First-principles data

## Hf$_2$O$_8$SiSn [#119], under biaxial strain of -1.5% in the (110) plane
DFT-r2SCAN results
remark: doubtful
hole mass (harmonic mean over directions): 3.854 m_e

## LaO$_{12}$Sb$_5$ [#166]
DFT-PBEsol results
remark: doubtful
hole mass (harmonic mean over directions): 1.624 m_e

## K2SnBr6 [P21/c], -1% biaxial strain in the (001) plane
DFT-r2SCAN results
remark: doubtful
hole mass (harmonic mean over directions): 3.510 m_e

## Ag$_2$CO$_7$SiSn [#11]
DFT-PBE results
remark: doubtful
hole mass (harmonic mean over directions): 4.594 m_e

## Hg$_2$I$_6$Pb [#160]
r²SCAN+D3(BJ) results
hole mass (harmonic mean over directions): 0.899 m_e

## C$_2$SiTi [#156]
DFT-PBE results
hole mass (harmonic mean over directions): 0.687 m_e
shear modulus (Hill average): 82.13 GPa
Young's modulus (Hill average): 214.1 GPa
elastic constant C11: 334.3 GPa
elastic constant C12: 103.3 GPa

## Pb$_8$S$_2$Se$_3$Te$_3$ [#6]
DFT-PBE results
hole mass (harmonic mean over directions): 0.544 m_e

## corundum-type diindium trioxide
WC results
remark: doubtful
hole mass (harmonic mean over directions): 3.162 m_e

## GaIn$_2$P$_3$ [#156], under biaxial strain of +1% in the (0001) plane
DFT-PBEsol results
hole mass (harmonic mean over directions): 0.145 m_e
energy relative to the unstrained cell: 2.036 meV/atom
mean in-plane stress, positive in tension: 1.422 GPa

## boron antimonide (BSb) [#216]
DFT-PBE results
hole mass (harmonic mean over directions): 0.203 m_e

## Cl$_2$INa$_3$ [#187]
DFT (LDA) results
hole mass (harmonic mean over directions): 0.594 m_e
shear modulus (Hill average): 9.73 GPa
Young's modulus (Hill average): 26.04 GPa
elastic constant C11: 44.32 GPa
elastic constant C12: 19.00 GPa

## K2SnSe3 [P-1]
DFT-PBEsol results
hole mass (harmonic mean over directions): 0.778 m_e

## orthorhombic tridymite (silicon(IV) oxide) [#20], -1% [100] uniaxial strain
DFT-PBE results
remark: doubtful
hole mass (harmonic mean over directions): 2.475 m_e

## O$_6$PbSrTi$_2$ [#123]
DFT-r2SCAN results
remark: doubtful
hole mass (harmonic mean over directions): 1.412 m_e

## KO$_6$Sn$_2$Y [#38]
LAK results
hole mass (harmonic mean over directions): 1.645 m_e

## Ba$_3$O$_9$Ti$_2$Zr [#123], under biaxial strain of +3% in the (100) plane
DFT (LDA) results
remark: doubtful
hole mass (harmonic mean over directions): 1.234 m_e

## ordered Si$_{0.5}$Ge$_{2.5}$N$_4$ [#6], +0.75% [001] uniaxial strain
DFT-PBEsol results
remark: doubtful
hole mass (harmonic mean over directions): 5.187 m_e

## Na2CO3 [P63/mmc]
DFT-PBE results
remark: doubtful
hole mass (harmonic mean over directions): 2.126 m_e

## CdFH$_3$Hg [#38]
PBE+D3 results
hole mass (harmonic mean over directions): 0.480 m_e

## B$_2$BaS$_4$ [#9], under biaxial strain of -1.2% in the (100) plane
DFT-PBEsol results
hole mass (harmonic mean over directions): 1.327 m_e
energy relative to the unstrained cell: 1.739 meV/atom
mean in-plane stress, positive in tension: -1.029 GPa

## cubic perovskite AlLaO$_3$, +3% [110] uniaxial strain
DFT-r2SCAN results
hole mass (harmonic mean over directions): 0.947 m_e
energy relative to the unstrained cell: 10.45 meV/atom
uniaxial stress, positive in tension: 10.07 GPa

## scandium orthotantalate (ScTaO$_4$) [#36], at 5 gigapascals
DFT-PBEsol results
remark: doubtful
hole mass (harmonic mean over directions): 1.538 m_e

## LaYGa2O6 [P4/mmm], at 6 GPa
DFT (LDA) results
remark: doubtful
hole mass (harmonic mean over directions): 0.655 m_e

## GeO$_4$Ti [#47], under uniaxial strain of +2% in the [100] direction, other dimensions fixed
GLLB-SC results
hole mass (harmonic mean over directions): 1.892 m_e

## GeBi2Sb2Se7 [P-3m1]
r²SCAN+rVV10 results
remark: doubtful: the gap is so narrow that the bands may be inverted
hole mass (harmonic mean over directions): 0.130 m_e

## Ba2HfZrO6 [Fm-3m], +0.5% biaxial strain in the (001) plane
DFT-PBEsol results
remark: doubtful
hole mass (harmonic mean over directions): 1.169 m_e

## ordered Ge$_{0.1}$Si$_{0.9}$ [#160], under biaxial strain of +3% in the (0001) plane
DFT-PBEsol results
remark: doubtful: the gap is so narrow that the bands may be inverted
hole mass (harmonic mean over directions): 0.212 m_e

## AlAs$_6$Ga$_5$ [#8]
DFT (LDA) results
hole mass (harmonic mean over directions): 0.062 m_e

## CdCl$_4$Pb [#10]
DFT (LDA) results
hole mass (harmonic mean over directions): 1.357 m_e

## cadmium monosulfide (CdS) [#186]
DFT-r2SCAN results
hole mass (harmonic mean over directions): 0.376 m_e
observed: CdS (wurtzite, zincblende): hole mass 0.8 m_e (300 K)

## O$_6$Sr$_2$TiZr [#225]
DFT-r2SCAN results
remark: doubtful
hole mass (harmonic mean over directions): 1.228 m_e

## BiKO$_6$Ti$_2$ [#123], at 10 gigapascals
DFT-PBEsol results
remark: doubtful
hole mass (harmonic mean over directions): 1.474 m_e